FeTeS(010) slab (space group Pmn21), thickness t = 4.9 Å by DFT (PBE) (remark: doubtful) -> E_surf 0.8 J m⁻²
CoAgAl2 (space group P4/mmm), (110) surface, 8.1 Å film by DFT (r2SCAN) (remark: doubtful) -> E_surf 1.6 J m⁻²
CoFe(110) slab (space group Pm-3m), thickness t = 5.9 Å by DFT (PBEsol) -> E_surf 2.6 J m⁻²
Sc5AlN6(10-10) slab (space group P31m), thickness t = 5.4 Å by DFT (PBEsol) -> E_surf 1.6 J m⁻²
GaAl2N2As(100) slab (space group I-4m2), thickness t = 10.1 Å by DFT (LDA) -> E_surf 0.9 J m⁻²
SnSb (space group P4/mmm), (110) surface, 8.7 Å film by DFT (PBEsol) -> E_surf 0.6 J m⁻²
rock-salt HfC (space group Fm-3m), (110) surface, 8.1 Å film by PET-MAD-S 1.6 (machine-learned potential) -> E_surf 3.8 J m⁻²; vs experimental value: HfC (phase not stated): mean surface energy 2.13 J/m² (1723 K, multiphase equilibrium)
manganese bismuth(11-20) slab (space group P63/mmc), thickness t = 8.3 Å by DFT (PBEsol) (remark: doubtful: it includes the strain energy of another functional's geometry) -> E_surf 1.0 J m⁻²
LaYO3 (space group P3m1), (11-20) surface, 7.6 Å film by DFT (LDA) -> E_surf 1.4 J m⁻²
L21 NbRu2Al(110) slab, thickness t = 4.4 Å by DFT (PBE) -> E_surf 2.4 J m⁻²
KTiS2(11-20) slab (space group R-3m), thickness t = 7.3 Å by SevenNet-l3i5 (machine-learned potential) -> E_surf 0.3 J m⁻²
SnSi2CGe2(11-20) slab (space group P3m1), thickness t = 7.5 Å by DFT (PBE) (remark: doubtful: it includes the strain energy of another functional's geometry) -> E_surf 1.0 J m⁻²